First-principles data

crystal  case  functional  remark  result
B1 MgO with 1 substitutional Be on the Mg sublattice per 16-formula-unit supercell  (111) film at +1% biaxial strain, space group Cm, pseudocubic axes a ≤ b ≤ c  PBEsol  not checked against measurements; includes local shifts around the defects  average a-axis polar displacement of magnesium atoms 0.018 angstrom; average polar shift of Mg in the b direction 0.019 angstrom; average polar shift of Mg in the c direction 0.019 angstrom; point-charge polarization with formal ionic charges 11.8 μC cm⁻²
B1 MgO with 4 substitutional Sr on the Mg sublattice per 16-formula-unit supercell  Cm structure, one quasi-random supercell, no external stress, pseudo-cubic axes a, b, c from shortest to longest  PBEsol  not checked against measurements; its symmetry isn't settled; includes local shifts around the defects  average a-axis polar displacement of magnesium atoms 0.008 angstrom; average polar shift of Mg in the b direction 0.008 angstrom; average polar shift of Mg in the c direction 0.047 angstrom
rock-salt MgO with 5 Be for Mg in 16 formula units  lowest arrangement found, stress-free, space group P1, pseudocubic axes a ≤ b ≤ c  LDA  not checked against measurements; the rock-salt cell is probably only metastable; includes local shifts around the defects  average a-axis polar displacement of magnesium atoms 0.041 angstrom; average polar shift of Mg in the b direction 0.047 angstrom; average polar shift of Mg in the c direction 0.081 angstrom; point-charge polarization with formal ionic charges 66.5 μC cm⁻²
B1 MgO with 4 substitutional Be on the Mg sublattice per 16-formula-unit supercell  (001)-oriented film, -1% biaxial epitaxial strain, one SQS supercell, P1 symmetry, a_pc ≤ b_pc  LDA  not checked against measurements; includes local shifts around the defects  average a-axis polar displacement of magnesium atoms 0.037 angstrom; average polar shift of Mg in the b direction 0.042 angstrom; average polar shift of Mg in the c direction 0.073 angstrom; point-charge polarization with formal ionic charges 48.5 μC cm⁻²